Calculations on N2H4 adsorption on clean P6_3mc ZnO(10-10) (coverage 0.75 per nm², intact) with r2SCAN+rVV10 yield a shortest bond from adsorbate N to surface Zn of 2.13 Å, a shortest hydrogen bond (N-H···O, from the adsorbate's H to the acceptor) of 1.82 Å, a largest change in N-N bond length on adsorption of 0.043 Å and a largest change in N-H bond length on adsorption of 0.031 Å.